Compound; Symmetry; System; Functional; Remark; Typical distance from Ir to the nearest Ir [Å]; Typical distance from Ir to the nearest Al [Å]; Typical distance from Al to the nearest Al [Å]
AlIr; Pm-3m; random vacancies on the Ir sublattice, 2.8 defects per 100 lattice sites, i.e. 6% of the Ir sublattice; DFT (PBEsol); -; 2.96; 2.57; 2.96
Al3Ir; P63/mmc; randomly placed Al vacancies, 6.2 per 100 lattice sites, or 8% of the Al sites; DFT (PBEsol); the perfect host distorts too; 4.10; 2.42; 2.70
non-crystalline Ir20Al80; -; amorphized by a melt-quench cycle; DFT (PBEsol); a learned potential made the glass; 3.38; 2.47; 2.65